When trigonal PbMnTeO6 (space group P312) is calculated with PBEsol+DMFT (remark: not the ground state), the largest persistent d-electron local moment in the paramagnet is 2.964 μB and the largest instantaneous d-shell magnetic moment is 3.163 μB.
We ran HSE06 on Na substituting for Ba (site 2 of 2) in Ba2HfSe4 (space group P21/m) (6.25% Na) and found that its computed widest DOS gap near the Fermi level E_F is 2.940 eV and its computed electronic gap between occupied and empty levels is 0.000 eV.
As measured, undoped AlCuSe2 (chalcopyrite, I-42d) has a band gap of 2.71 eV. We ran r2SCAN+D3(BJ)-ATM on a substitutional Cd impurity at the Cu site in chalcopyrite AlCuSe2 (1 out of 10) and found that its computed widest DOS gap near the Fermi level E_F is 1.360 eV and its computed electronic gap between occupied and empty levels is 0.000 eV.
When a neutral interstitial B atom in hexagonal Cu2CaGe (space group P6_3/mmc) (supercell size: 32 atoms) is calculated with PBEsol, the electronic density of states near the Fermi level (within about 0.4 eV) is 0.362 states/eV per atom.
When cubic IrPTe(001) (space group P2_13) (9.0 Å slab) is calculated with HSE06, the computed bandgap energy is 0.73 eV.
We ran optB88-vdW on neutral interstitial Ca in rhombohedral Ir3Ca2O8 (space group R-3m) (supercell size: 26 atoms) (remark: doubtful: the average over energy may be far from the value at the Fermi level itself, and can even change the other way) and found that its electronic density of states near the Fermi level (within about 0.4 eV) is 0.396 states/eV per atom.
We ran HSE06 on a neutral vacant O site in cubic Ra2NaO6At (space group Fm-3m) (vs. pure elements, 30 atoms/cell) (remark: doubtful: it includes the strain energy of another functional's geometry) and found that its energy of formation is 1.76 eV.
When a substitutional In impurity at the Al site in monoclinic AlWO4 (space group C2/m) (1 out of 8) is calculated with DD-PBE0 (remark: doubtful: the cells may differ in a second way, such as a distortion that only some of them made, so their differences needn't come from the stated change), the computed widest DOS gap near the Fermi level E_F is 2.487 eV and the computed electronic gap between occupied and empty levels is 2.487 eV.
We ran HSE06 on a substitutional Si impurity at the Ga site (site 1 of 2) in rhombohedral GaIn2As3 (space group R3) (1 out of 4) (remark: doubtful: it includes the strain energy of another functional's geometry) and found that its ΔE_sub is 1.73 eV.
When tetragonal Nb7SrO9 (space group P4/mmm) is calculated with r2SCAN, the electronic density of states near the Fermi level (within about 0.4 eV) is 0.253 states/eV per atom.
We ran optPBE-vdW on monoclinic In3AsSb2 (space group C2/m) and found that its electronic density of states near the Fermi level (within about 0.4 eV) is 0.415 states/eV per atom.
When the (100) surface of RaMnSbF (space group P4/nmm) (4.5 Å film) is calculated with r2SCAN (remark: not the ground state), the net magnetization is 1.00 μB per atom.